molybdenum [Im-3m], tensile axis ∥ [111], all other σij = 0 | RPBE (remark: not checked against measurements; in r2SCAN an instability sets in before the peak) | ε_eng at peak tensile stress: 22.5 %
amorphous In-Zn-O with In:Zn = 1:3, Zn atom (bonded to 4 O; 3.10 Å from the defect) at an O vacancy holding two H (charge 0; as two H on metals; the missing O was bonded to 1 In and 3 Zn; nearest metals Zn at 2.1 Å, Zn at 2.1 Å, Zn at 2.3 Å, In at 2.3 Å and Zn at 3.2 Å) | HSE06 on r2SCAN geometries (remark: such values missed their lab check; a learned potential made the glass) | ⁶⁷Zn quadrupolar coupling constant C_Q: 23.4 MHz
amorphous SiO2, reaction Si-O + HCl → Si-Cl + H-O of one molecule with one Si-O bond, at one 1.62 Å bond picked as typical, with the attacked Si bonded to 4 O, and the leaving O to 2 Si at an angle of 140° to the bond | r2SCAN+rVV10 (remark: a learned potential made the glass; the attacked bond doesn't fully break) | computed electronic gap of the cell at k = 0 in the transition state (TS): 4.97 eV | computed product-state energy gap of the cell at the Gamma point: 5.17 eV
reaction Sc(N(CH3)2)3* → Sc(N(CH3)2)2* + N(CH3)2* on Al/Sc-terminated Al3Sc(111) | r2SCAN+rVV10//rev-vdW-DF2 (remark: this method puts whole depositions too far uphill) | ΔE_rxn (species adsorbed separately): 0.12 eV
wurtzite gallium nitride [P63mc], Na_{Ga}, charge 0, spin 1, about Cs symmetry, nucleus: N with 3 Ga at 1.94 to 1.96 Å and 1 Na at 2.25 Å, with the most spin, mean of 2 alike | HSE06 | ¹⁴N isotropic hyperfine coupling constant: 13.3 MHz | axial part b of the ¹⁴N hyperfine interaction (A∥ = a_iso + 2b): 18.2 MHz | ¹⁴N quadrupole coupling constant e²qQ/h: 4.09 MHz | EFG asymmetry parameter η: 0.03 | Voronoi spin population of the atom: 0.777 electrons | s-orbital spin population in the atom's PAW sphere: 0.019 electrons
gas-phase dissociative ionization e⁻ + RuCpEt → RuCp + C2H5⁺ + 2 e⁻ | ωB97M-V//ωB97X-D3(BJ) (remark: not checked against measurements) | thermodynamic energy threshold E_thr at 0 K: 11.04 eV
a free-standing (010) film of 6 cation layers cut from monoclinic (P21/c) HfO2, with 1 × (O added as a peroxide) on each face per 26 Å² cell | r2SCAN+rVV10 (remark: not checked against measurements) | surface formation energy (mean of both faces, relative to the crystal and free O2 at 0 K): 1.70 J m⁻² | E_rel w.r.t. monoclinic P21/c bulk and O2(g) at 0 K: 464.5 meV per cation | reaction energy per O added to the bare film as a peroxide from O2 (negative if favourable): -0.166 eV | absolute value of the vacuum-level discontinuity across the film: 0.00 eV | ionization energy shift with respect to the bare film (referenced to the bulk band edge, average of both faces): -0.11 eV
gaseous TiCpCl2⁻, anion of: dichloro(cyclopentadienyl)titanium | ωB97M-V//ωB97X-D3(BJ) | spin multiplicity of the lowest electronic state: 3
reduced-density amorphous InGaZnO4 (ρ = 4.75 g cm⁻³), O atom (neighbours Zn at 2.00 Å (which has 4 O), In at 2.03 Å (6 O), In at 2.09 Å (5 O); 3.78 Å from the defect) at an O vacancy (charge 0; the missing O was bonded to 3 In; nearest metals In at 1.9 Å, In at 2.1 Å, In at 2.4 Å, Ga at 3.3 Å and Ga at 3.6 Å), broadening = 1 eV, energy calibrated to expt. ZnO peak | r2SCAN with a full core hole (remark: such values missed their lab check; a learned potential made the glass) | photon energy at which the O K-edge absorption cross section first reaches 0.25 Mb: 531.12 eV | center of mass of the O K-edge XAS spectrum between 528 and 548 eV: 538.32 eV | oxygen K-edge absorption peak energy (1st of 3 peaks): 535.0 eV | position of the 2nd of 3 oxygen K-edge absorption peaks: 538.6 eV | position of the 3rd of 3 oxygen K-edge X-ray absorption peaks: 546.0 eV
Cl/Si(001)-(2×1), reaction GeH4(g) + Cl* → H* + GeH3Cl(g) (exchange with a surface group; the two bonds swap partners) at a surface Ge atom next to Si, surface supercell of 2.36 nm² | r2SCAN+rVV10 (remark: not checked against measurements) | adsorption energy prior to reaction, negative for binding: -0.14 eV | reaction energy from separated reactants to separated products: 0.02 eV | reaction energy ΔE, separated reactants → adsorbed products (before desorption): 0.05 eV | desorption energy of the gas-phase product: -0.03 eV
α-Al2O3 [R-3c], Ge on Al's site next to a vacancy of O, in its lowest form at each charge | DD-r2SCAN (remark: not checked against measurements) | charge-state -1 relaxation volume, Fermi level pinned to the valence band edge: 9.2 Å3 | defect relaxation volume in charge state -1 at EF = E_CBM: 1.2 Å3 | linear strain dependence of the formation energy under in-plane biaxial tension on (001), defect charge -1, Fermi level pinned at the valence band edge: -394 meV/% | rate of change of the formation energy with uniaxial-stress tensile strain along [100], q = -1, Fermi energy at the valence band edge, lowest value over orientations: -147 meV/% | max ∂E_form/∂ε for [100] uniaxial stress, tension positive, maximum taken over orientations, charge state q = -1, εF = VBM: -122 meV/%
a shorted capacitor of wurtzite AlN (0001) between Mo(110) electrodes, 6 cation planes thick, bcc Mo strained to fit the film, abrupt single-domain model | RPBE on r2SCAN+rVV10 geometries (remark: the same calculation in r2SCAN+rVV10 missed its lab check; the film is so thin that its interfaces distort its middle; includes any change in the interface's bonding) | electron barrier change ΔΦn upon polarization switching (away from the electrode minus toward it): -0.62 eV
amorphous In2O3 (a-In2O3), H atom (neighbours In at 1.85 Å (which has 5 O), In at 1.89 Å (4 O); nearest O at 2.66 and 2.80 Å) at an O vacancy holding one H (charge +1; as H on metal; the missing O was bonded to 3 In; nearest metals In at 1.6 Å, In at 2.2 Å, In at 2.4 Å, In at 3.1 Å and In at 3.8 Å) | r²SCAN (remark: such values missed their lab check, which had only other elements; a learned potential made the glass; includes a lasting rearrangement of the glass) | ²H NMR quadrupolar coupling parameter C_Q: 0.063 MHz | EFG asymmetry parameter η: 0.33
gaseous MoO2I2, name: diiododioxomolybdenum | ωB97M-V//ωB97X-D3(BJ) | proportion of Mo 4d character in the extra electron's orbital in the optimised anion structure: 58 % | proportion of I 5p character in the extra electron's orbital in the optimised anion structure: 20 % | proportion of O 2p character in the extra electron's orbital in the optimised anion structure: 16 % | fraction of the excess-electron orbital not spanned by the occupied free-atom shells at the anion equilibrium geometry: 5 % | excess-electron orbital RMS radius (optimised anion): 1.9 Å
binding of the C3H6NO2⁻ anion to [Zn(H2O)6]²⁺ yielding [Zn(C3H6NO2)(H2O)4]⁺ + 2 H2O in water, ligand, in any protonation state: L-alaninate | r2SCAN-D4/SMD//B3LYP-D4 with no outer waters (remark: the same calculation in ωB97M-V/SMD missed its lab check; the method's mean absolute error on like measurements is 8.8 log units) | base-10 logarithm of the binding constant K at 25 °C: 12.8
lutetium monosilicide [Cmcm], Va_{Lu} | r2SCAN + dilute-defect thermodynamics with r2SCAN vibrations (remark: this method missed its lab check on diffusion in compounds) | log10 of the equilibrium defect concentration per lattice site at 400 °C in the stoichiometric crystal: -15.1 | log10 of the equilibrium defect concentration per lattice site at 400 °C with 0.2 at.% excess Lu: -27.8 | log10 of the equilibrium defect concentration per lattice site at 400 °C with 0.2 at.% excess Si: -6.6
bare (110) face of tungsten, butanal adsorbed, supercell area of 1.13 nm² | RPBE//r2SCAN+rVV10 (remark: not checked against measurements) | non-dissociative adsorption energy (negative if bound): -1.06 eV
gaseous 4-MeC6H4NH2, name: 4-methylaniline | binary-encounter-Bethe (BEB) theory on Hartree-Fock orbitals with an ωB97M-V threshold (remark: not checked against measurements) | total cross section for ionization by electron impact at 50 eV: 16.7 Å² | total cross section for ionization by electron impact at 70 eV: 17.7 Å² | total cross section for ionization by electron impact at 100 eV: 17.3 Å² | total cross section for ionization by electron impact at 200 eV: 13.7 Å² | total cross section for ionization by electron impact at 500 eV: 8.06 Å² | total cross section for ionization by electron impact at 1000 eV: 4.89 Å²
MoO(NH3)*-to-Mo(NH2)(OH)* conversion on Mo/N-terminated beta-Mo2N(001) | harmonic transition-state theory on RPBE//rev-vdW-DF2 | log10 kf(200 °C) in s⁻¹: 1.3 | log10 kf(300 °C) in s⁻¹: 3.3 | log10 kf(400 °C) in s⁻¹: 4.7
the reaction acac* + HI* → Hacac* + I* on Rh(111), Hacac: acetylacetone (enol), acac: acetylacetonate | r2SCAN+rVV10//rev-vdW-DF2 (remark: not checked against measurements; the slab's lower magnetic state isn't used) | ΔE_rxn (species adsorbed separately): -2.09 eV
gaseous PbH, name: lead monohydride | binary-encounter-Bethe (BEB) theory on Hartree-Fock orbitals with an ωB97M-V threshold (remark: not checked against measurements; too low, as an outer core shell is left out) | peak electron-impact total ionization cross section (TICS): 5.81 Å² | position of the maximum in the electron ionisation cross-section: 42 eV
gold [Fm-3m], free-standing (110) nanofilm (thickness 1.17 nm), [1-10] transport, 8 ML slab, 300 K | r²SCAN (remark: not checked against measurements) | width-normalized ballistic conductance: 13.9 G₀/nm | ballistic conductance normalised to cross-sectional area: 0.924 ×10¹⁵ S/m² | ballistic conductance per unit area normalised by its bulk value: 1.02 | ratio of electrical conductivity to that of the bulk for a common constant relaxation time: 0.947
the aqueous oxidation of the Si-H bond of Si(NH2)3-H (a cluster model of hydrogen-rich nitride or polysilazane) by H2O2, 3 further explicit waters, etchant at 1 mol/L, multistep oxidation | LC-ωPBE-D3(BJ)/SMD//B3LYP-D4 (remark: this method missed its lab check; the change with temperature is unreliable; probably overstates the barrier, as another protonated group would leave first) | base-10 logarithm of the per-bond Eyring rate in s⁻¹ at 80 °C and an etchant concentration of 1 mol L⁻¹: 2.6
gas-phase ligand-exchange reaction SiHCl3 + SiH(CH3)3 → SiH2Cl2 + SiCl(CH3)3 | transition-state theory with Eckart tunneling on PBE0-D3(BJ)//ωB97X-D3(BJ) (remark: not checked against measurements) | base-10 logarithm of the limiting high-pressure rate constant k∞ in cm³ molecule⁻¹ s⁻¹ at 100 °C: -35.0 | base-10 logarithm of the limiting high-pressure rate constant k∞ in cm³ molecule⁻¹ s⁻¹ at 200 °C: -30.7 | base-10 logarithm of the limiting high-pressure rate constant k∞ in cm³ molecule⁻¹ s⁻¹ at 300 °C: -27.9 | base-10 logarithm of the limiting high-pressure rate constant k∞ in cm³ molecule⁻¹ s⁻¹ at 400 °C: -25.9
C on S's site in free-standing monolayer GeS (puckered) | HSE06 (remark: such sites, shapes and spins missed their lab check) | net magnetic moment from spin at q = +2: 0.0 Bohr magnetons | C–S bond length to the nearest neighbor (q = +2): 1.82 Å | net atomic charge of C from Bader analysis, charge state +2: -1.14 e | net magnetic moment from spin at q = +1: 1 Bohr magnetons | C–Ge bond length to the nearest neighbor (q = +1): 1.79 Å | net atomic charge of C from Bader analysis, charge state +1: -1.36 e
tantalum [Im-3m], free-standing (110) nanofilm (thickness 3.04 nm), [001] transport, 13 ML slab, 300 K | r²SCAN (remark: not checked against measurements; a lower magnetic state may have been missed) | width-normalized ballistic conductance: 63.7 G₀/nm | ballistic conductance normalised to cross-sectional area: 1.62 ×10¹⁵ S/m² | ballistic conductance per unit area normalised by its bulk value: 0.921 | ratio of electrical conductivity to that of the bulk for a common constant relaxation time: 0.857
MgNi6Ge6 [P6/mmm], r2SCAN-relaxed structure | r2SCAN with spin–orbit coupling + Boltzmann transport with a constant mean free path (remark: the same calculation in r2SCAN missed its lab check; so anisotropic that a polycrystal's value can lie far from the mean) | weak-field ordinary Hall coefficient at 295 K with the magnetic field along the a axis: -1.67 ×10⁻¹⁰ m³/C | low-field ordinary Hall coefficient RH at 295 K for B ∥ c: -4.66 ×10⁻¹⁰ m³/C | 295 K ordinary Hall coeff. (low field, avg. over directions, − for electrons, + for holes): -2.67 ×10⁻¹⁰ m³/C
substrate-free Hf0.5Zr0.5O2 film 5 cation layers thick, cut parallel to the (111) plane of the monoclinic P21/c crystal, alternating Hf and Zr planes, 1 O per surface per 49 Å² cell replaced by 2 F each | one-shot HSE06 on r2SCAN+rVV10 orbitals and geometries (remark: not checked against measurements; the k-mesh can miss a band edge) | ionization potential (IP) at the face with the higher vacuum level: 8.62 eV | ionisation potential referenced to the lower of the two faces' vacuum levels: 8.60 eV | E_vac − E_CBM at the surface with the higher vacuum level: 3.12 eV | depth of the conduction band minimum below the lower of the two surface vacuum levels: 3.09 eV | computed bandgap (counting any surface states): 5.50 eV
aqueous half-reaction [MoOF4(H2O)]⁻ + e⁻ ⇌ [MoF4(OH)2]²⁻ | ωB97M-V/C-PCM//B3LYP-D4 with no outer waters and a literature proton hydration energy (remark: the same calculation in ωB97M-V/SMD missed its lab check) | standard-state reduction potential referenced to SHE: -0.76 V
Mg_2 cluster on bare TaN(100) with a distorted cubic structure of the substrate, lowest-energy geometry found, no chemical reaction with the support | r2SCAN+rVV10 (remark: this method missed its lab check; the slab's magnetism may be an artefact; a soft, vacancy-free slab, unlike the real crystal) | binding energy per atom relative to isolated adatoms (positive = bound): 0.29 eV | energy to remove one atom from the cluster as an isolated adatom: 0.57 eV | formation energy per atom with respect to bulk metal: 0.20 eV | E_bind per atom, free-atom reference (positive = stable): 1.62 eV
activated complex in the gas-phase reaction between HF and Si(NH2)(OSiH3)3 yielding NH3 and SiF(OSiH3)3, singlet path; second reactant: a molecular model of an amino group on oxide; surface modeled: silicon oxynitride | ωB97X-D3(BJ) | length of the forming Si–F bond: 2.37 Å | Mayer's bond order for the nascent silicon-fluorine bond: 0.25
gaseous Ta(SH)5, name: pentakis(sulfanyl)tantalum | ωB97M-V//ωB97X-D3(BJ) | S 3p contribution to the orbital from which the electron is removed in vertical ionisation: 98 % | rms radius of the hole orbital for vertical ionization: 2.6 Å